DFT results

| Compound | System | Theory | Remark | Result |
|---|---|---|---|---|
| gas-phase Mo(C$_{2}$H$_{4}$)(CO) fragmentation yielding Mo(C$_{2}$H$_{4}$) and CO | - | ωB97M-V//ωB97X-D3(BJ) | not checked against measurements; a ground state's spin is unsure | 0 K bond dissociation energy 1.08 eV |
| hydroxylated α-cristobalite SiO$_{2}$(101) (single silanols, 4.9 OH/nm²) | loss peak (mostly the C-H stretch of CH bonded to two C and Hf) in the infrared difference spectrum (after less before, reacting groups only, field normal to the surface, 20 cm-1 line width) of the step O-Hf(C5H5)(NMe2)2* → O-HfH(C5H5)(NMe2)* + MeN=CH2 (earlier: HfCp(NMe2)3 binds at O-H and loses NMe2 as HNMe2), 1.6 nm² surface cell | r2SCAN+rVV10 | not checked against measurements; the product may have lower forms | infrared (IR) absorption intensity lost per simulation cell, as for one line of the same height 3.4 km/mol |
| reaction Al(dmap)Cl2* → Al(dmap)Cl* + Cl* on Al/Ni-terminated NiAl(110) | dmap: 1-dimethylamino-2-propoxide | harmonic transition-state theory on optB88-vdW//rev-vdW-DF2 | the same calculation in rev-vdW-DF2 missed its lab check on barriers; an adsorbate has partly split; the saddle has no imaginary mode on a rigid slab | lg(k$_{fwd}$/s⁻¹) at 200 °C 10.5; lg(k$_{fwd}$/s⁻¹) at 300 °C 11.0; lg(k$_{fwd}$/s⁻¹) at 400 °C 11.4 |
| (2×1) reconstruction of clean Si(001) | band of the Si-O stretch of OH bonded to Si (mixed with the motion of the slab's own bonds; bend of OH bonded to Si; the higher in wavenumber of 2 such; one mode per cell) at the reacting site after the step H2O(g) → OH* + H* (at the two atoms of one dimer (bare Si and bare Si)), 2.4 nm² surface cell | PBEsol | the product may have lower forms | mean internuclear distance r of the bonds taking part in the stretch 1.667 Å |